First-principles data

crystal; case; method; remark; result
the gas-phase reaction SiH3(NHiPr) → SiH3 + NHiPr; -; ωB97M(2)//PBE0-D3(BJ); not checked against measurements; bond dissociation enthalpy (BDE) at 298 K 409.3 kJ/mol
the gas-phase reaction Ir(MeCp)(C2H4)2 → Ir(MeCp)(C2H4) + C2H4; -; ωB97M-V//PBE0-D3(BJ); not checked against measurements; "bond dissociation enthalpy (BDE) at 298 K 197.3 kJ/mol; Gibbs free energy change of the reaction at 298 K and 1 bar 146 kJ/mol; Gibbs free energy change of the reaction at 500 K and 1 bar 110 kJ/mol; Gibbs free energy change of the reaction at 700 K and 1 bar 76 kJ/mol"
gas-phase reaction Sr(dmp)2 → Sr(dmp) + dmp; dmp: 3-dimethylaminopropyl; PBE0-D3(BJ); not checked against measurements; "bond dissociation enthalpy (BDE) at 298 K 230.7 kJ/mol; molar reaction entropy Δ_rS_m at 298 K and 1 bar 202 J/(mol K)"
the gas-phase reaction Mn(dmamp)2 → Mn(dmamp) + dmamp; dmamp: 1-dimethylamino-2-methyl-2-propoxo; r²SCAN-D4//PBE0-D3(BJ); "not checked against measurements; the functionals disagree widely"; bond dissociation enthalpy (BDE) at 298 K 387.1 kJ/mol
gas-phase reaction InI2 → InI + I; -; ωB97M-V//PBE0-D3(BJ); not checked against measurements; "bond dissociation enthalpy (BDE) at 298 K 88.5 kJ/mol; Gibbs free energy change of the reaction at 298 K and 1 bar 59 kJ/mol; Gibbs free energy change of the reaction at 500 K and 1 bar 37 kJ/mol; Gibbs free energy change of the reaction at 700 K and 1 bar 15 kJ/mol"
gas-phase reaction Si(SiH3)Cl3 → Si(SiH3)Cl2 + Cl; -; ωB97M(2)//PBE0-D3(BJ); -; bond dissociation enthalpy (BDE) at 298 K 451.0 kJ/mol
gas-phase reaction GaHBr2 → GaHBr + Br; -; ωB97M(2)//PBE0-D3(BJ); not checked against measurements; bond dissociation enthalpy (BDE) at 298 K 365.6 kJ/mol
gas-phase reaction SnH2F2 → SnH2F + F; -; ωB97M-V//PBE0-D3(BJ); -; "bond dissociation enthalpy (BDE) at 298 K 492.1 kJ/mol; Gibbs free energy change of the reaction at 298 K and 1 bar 450 kJ/mol; Gibbs free energy change of the reaction at 500 K and 1 bar 421 kJ/mol; Gibbs free energy change of the reaction at 700 K and 1 bar 392 kJ/mol"
gas-phase reaction Fe(CO)4(PMe3) → Fe(CO)4 + PMe3; -; ωB97M-V//PBE0-D3(BJ); "this method missed its lab check; unsure, as CCSD(T) disagrees; a ground state's spin is unsure"; "bond dissociation enthalpy (BDE) at 298 K 184.0 kJ/mol; Gibbs free energy change of the reaction at 298 K and 1 bar 122 kJ/mol; Gibbs free energy change of the reaction at 500 K and 1 bar 78 kJ/mol; Gibbs free energy change of the reaction at 700 K and 1 bar 35 kJ/mol"
the gas-phase reaction SnH3(NCO) → SnH3 + NCO; -; r²SCAN-D4//PBE0-D3(BJ); not checked against measurements; bond dissociation enthalpy (BDE) at 298 K 362.7 kJ/mol
the gas-phase reaction MoFCl4 → MoFCl3 + Cl; -; CCSD(T)//PBE0-D3(BJ); -; bond dissociation enthalpy (BDE) at 298 K 196.2 kJ/mol
the gas-phase reaction Ti(nPr)4 → Ti(nPr)3 + nPr; -; PBE0-D3(BJ); -; "bond dissociation enthalpy (BDE) at 298 K 243.1 kJ/mol; molar reaction entropy Δ_rS_m at 298 K and 1 bar 189 J/(mol K)"